Calculated properties

Al5InN6 (space group P31m, No. 157)
functional: r2SCAN
highest Gamma-point phonon wavenumber of the calculated cell: 775.0 cm-1
energy of mixing ΔE_mix (reference states: AlN and InN, both in space group P63mc): 22.06 meV per atom

Na6AsPS8 (space group P-4, No. 81)
functional: PET-OMat-S+D3(BJ) (machine-learned potential)
highest Gamma-point phonon wavenumber of the calculated cell: 526.0 cm-1

MgCd2ZnSe4 (space group I-4)
functional: r²SCAN+D3(BJ)
highest Gamma-point phonon wavenumber of the calculated cell: 297.6 cm-1

zinc-blende gallium arsenide (space group F-43m, No. 216)
functional: r2SCAN
highest Gamma-point phonon wavenumber of the calculated cell: 270.1 cm-1